Simulation summary

We ran RPBE on r²SCAN+rVV10 geometries on an orthorhombic (Pca2_1) Hf0.5Zr0.5O2(001) ferroelectric capacitor with Mo(110) electrodes at zero bias (8 cation planes thick, ordered alloy, bcc Mo strained to fit the film, abrupt single-domain model, polarization counted from cubic fluorite, with Ta in place of all the outermost cations and 1/2 O added for each outermost cation at its top interface, polarized toward the top interface) (remark: the same calculation in HSE06 missed its lab check) and found that its electron barrier (interface that the polarization points toward) is 1.18 eV.
When N on O's site with added F near the interface of amorphous SiO2 on amorphous InGaZnO4 (6.5 Å into the amorphous InGaZnO4 from interface 1) is calculated with HSE06 hybrid DFT (remark: one site in one model; its depth differs with its charge; not checked against measurements), the binding energy (positive if bound) relative to a free F atom (charge -1 before and after) is 2.66 eV and the binding energy (positive if bound) relative to a free F atom (Fermi level at the CBM of amorphous InGaZnO4) is 3.66 eV.
When the V_O–N_O pair in monoclinic hafnium oxide (P21/c, No. 14) (4-fold Hf-coordinated O site (mean distance 2.20 Å) and 3-fold Hf-coordinated O site (mean distance 2.08 Å), total magnetic moment 1 μB for q = +2 and 0 μB for q = +1, metastable configuration for q = +2) is calculated with r2SCAN meta-GGA (remark: one charge is never the lowest (negative U); from an extrapolated curve; such values missed their lab check), the relaxation energy (charge +2, from the geometry of charge +1) is 0.95 eV and the Huang Rhys factor (charge +2, from the geometry of charge +1) is 34.
We ran r²SCAN+rVV10 on a C atom (bonded to H and 2 C, and to Si of the surface) of intact adsorbed RuCp2 on pristine (0001) facet of β-phase Si3N4 (adsorbate coverage of 0.67 per nm²) (remark: the surface is metastable, as it has a lower form; partly dissociated, with a bond stretched by over 18%) and found that its bond length C-H is 1.10 Å, its shortest bond length C-C is 1.47 Å, its longest bond length C-C is 1.56 Å, its bond length C-Si (to the surface) is 1.89 Å and its height above the adsorbate-free surface's top heavy atom is 1.2 Å.
When a Ga atom (bonded to 4 O at 1.82 to 1.89 Å) in amorphous Ga-Zn-O with Ga:Zn = 5:1 (quenched, defect-free, sample ID 8) is calculated with r²SCAN with semicore states (remark: such values missed their lab check; a learned potential made the glass), the quadrupole coupling C_Q of ⁷¹Ga is 14.7 MHz.
When Al(dmap)I2 adsorbed on Al-terminated NiAl(100) (dmap: 1-dimethylamino-2-propoxide) is calculated with detailed balance with unit sticking on r²SCAN+rVV10//rev-vdW-DF2 (remark: the same calculation in rev-vdW-DF2 missed its lab check on binding energies; some starts fell apart, so it may be short-lived), the log10 of the desorption rate constant in s⁻¹ (200 °C) is -13.5, the log10 of the desorption rate constant in s⁻¹ (300 °C) is -7.9 and the log10 of the desorption rate constant in s⁻¹ (400 °C) is -3.9.
When an In atom (bonded to 6 O; 3.59 Å from the defect) at an O vacancy holding two H (charge 0; as two H on metals; the missing O was bonded to 2 Ga; nearest metals Ga at 1.7 Å, Ga at 1.9 Å, Ga at 2.6 Å, In at 3.4 Å and In at 3.5 Å) in amorphous In-Ga-O with In:Ga = 1:2 is calculated with LAK on r²SCAN geometries (remark: such values missed their lab check, which had only other elements; a learned potential made the glass; includes a lasting rearrangement of the glass), the quadrupole coupling C_Q of ¹¹⁵In is 169 MHz.
We ran PBEsol ΔSCF on r²SCAN+rVV10 geometries on a surface Ga atom (bonded to 4 O, and to N of the adsorbate; 1.0 Å below the adsorbate-free surface's top heavy atom) beside the adsorbed product of the step O-Zr(NMe2)3* + H2O → O-Zr(NMe2)2(OH)* + HNMe2 (earlier: Zr(NMe2)4 binds at O-H and loses NMe2 as HNMe2) on amorphous InGaZnO4 with 6.9 OH per nm² (coverage 0.86 per nm²) (remark: its lab check passed, but had no case like this; one small patch, and a learned potential made the glass; the surface is metastable, as it has a lower form; the product may have lower forms) and found that its core-level Ga 2p3/2 binding-energy shift (relative to the substrate's own line) is 0.08 eV.
We ran DFT (PBEsol) on In diffusing interstitially in cubic aluminum arsenide (path: the lowest for long-range travel, charge +3) (remark: not checked against measurements) and found that its migration barrier is 1.29 eV.
We ran r2SCAN meta-GGA on an H atom (neighbours Ga at 1.72 Å (which has 4 O), Zn at 1.73 Å (3 O); nearest O at 2.58 and 2.60 Å; H at 2.18 Å) at an O vacancy holding two H (charge 0; as two H on metals; the missing O was bonded to 2 Ga and 1 Zn; nearest metals Ga at 1.7 Å, Zn at 1.8 Å, Ga at 2.1 Å, Ga at 3.0 Å and Ga at 3.3 Å) in amorphous Ga-Zn-O with Ga:Zn = 2:1 (remark: such values missed their lab check, which had only other elements; a learned potential made the glass) and found that its quadrupole coupling C_Q of ²H is 0.053 MHz and its field-gradient asymmetry η is 0.38.
When the surface reaction Si2H6* + Cl* ⟶ SiH3SiH2* + HCl* over Si-terminated TaSi2(10-12) with 9.2 nm⁻² of preadsorbed Cl (slab area 1.53 × 10⁻¹⁴ cm² per cell) is calculated with harmonic transition-state theory on r²SCAN+rVV10//rev-vdW-DF2 (remark: the same calculation in rev-vdW-DF2 missed its lab check on clean surfaces' barriers; the surface itself rearranges; the layer rearranges into a higher form than its reference, and a lower one may exist; the layer has a lower arrangement that the search missed; the barrier may be too high, as the path starts above the reactants' lowest state; may include a further rebuilding of the surface; the layer is metastable), the log10 of the backward rate constant in s⁻¹ (300 °C, per site at unit coverages) is -9.3.
When the etch step (*Ge)(*GeH)GeI2 + HI(g) → (*Ge)GeI3 + *GeH2 (HI breaking the Ge-Ge chain bond; once the site has reacted with 1 HI) on H-terminated Ge(110) (one H per surface Ge atom) (simulation box with 1.36 nm² in-plane area) is calculated with r²SCAN+rVV10 (remark: its k-points omit Γ, so the gap may be too wide), the highest occupied level of the slab (before the step, relative to vacuum) is -5.39 eV and the lowest unoccupied level of the slab (before the step, relative to vacuum) is -4.30 eV.
When the dissociation of adsorbed CH3OH into adsorbed CH2OH and H on Cl-precovered Mo(110) (8.9 Cl atoms per nm²) (slab area 1.12 × 10⁻¹⁴ cm² per cell) is calculated with harmonic transition-state theory on optB88-vdW//rev-vdW-DF2 (remark: the same calculation in rev-vdW-DF2 missed its lab check on clean surfaces' barriers; the layer rearranges into a higher form than its reference, and a lower one may exist), the log10 of the forward rate constant in s⁻¹ (200 °C) is -5.9, the log10 of the forward rate constant in s⁻¹ (300 °C) is -3.1, the log10 of the forward rate constant in s⁻¹ (400 °C) is -1.1, the log10 of the backward rate constant in s⁻¹ (300 °C, per site at unit coverages) is 9.6 and the log10 of the reaction probability per collision from the gas (300 °C, if the layer doesn't block it) is -15.5.
We ran LAK on r²SCAN geometries on a Ga atom (bonded to 4 O at 1.84 to 1.88 Å) in amorphous In-Ga-Zn oxide (In:Ga:Zn = 3:2:1) (defect-free, quenched sample 5) (remark: such values missed their lab check; a learned potential made the glass) and found that its quadrupole coupling C_Q of ⁷¹Ga is 10.0 MHz.
When a bilayer of GaSe-type Ga2SSe (S-Ga-Ga-Se from the bottom) on SnS2 in AbC BaaB stacking (registry given bottom first, anions in caps, strained to a shared lattice constant a) is calculated with rev-vdW-DF2 with spin-orbit coupling (remark: not checked against measurements), the calculated band gap is 0.8 eV.
We ran r2SCAN meta-GGA on Ni_Ga in zinc-blende gallium phosphide (F-43m, No. 216) (lowest-energy structure taken separately for each charge) (remark: the spin is unsure; not checked against measurements) and found that its isotropic principal value of the elastic dipole (positive if it expands the crystal) (charge 0) is -3.8 eV.